SiO2 in non-crystalline form, one HF molecule by transition-state theory on rev-vdW-DF2 on r2SCAN+rVV10 geometries (remark: not checked against measurements; a learned potential made the glass; may hold only below about 10^4 Pa; uncertain by an order of magnitude or more; a real film may be far more permeable; in some cells a lower path may be missing, or one of the path's saddles is unconfirmed, so the barrier may be too low) => log10 permeability in mol/(m s Pa) at 25 °C (dilute-gas limit, median of 5 cells) -17.8